Compound	Symmetry	Functional	Result
C15 NbCr2	Fd-3m	LAK	Nb spin magnetic moment m_s 0.00 μB; Cr spin magnetic moment m_s 2.46 μB
C15 NbCo2	Fd-3m	RPBE	Nb spin magnetic moment m_s 0.05 μB; Co spin magnetic moment m_s 0.38 μB